DFT results

Formula & Symmetry & Method & Result \\
\hline
rhombohedral CdNa$_{2}$K$_{2}$SbAs & No. 160 & r2SCAN meta-GGA & shear elastic modulus 7 GPa; elastic modulus (E) 19 GPa \\
hexagonal Zr$_{3}$O(10$\bar{1}$3) surface & No. 194 & r2SCAN meta-GGA & γ$_{surf}$ 1.56 J m-2 \\